Q: What does HSE06 give for Os on Si's site in β-Si3N4 in P63/m (net spin 2 μB at charge +2 and 1 μB at charge +1) (remark: the spin is unsure; such barriers missed their lab check, and real ones can be far lower)?
A: The classical hole trapping barrier from configuration-coordinate potential energy curves, defect charge +1 before capture is 0.06 eV and the hole capture barrier from Marcus theory (initial charge state +1) is 0.06 eV.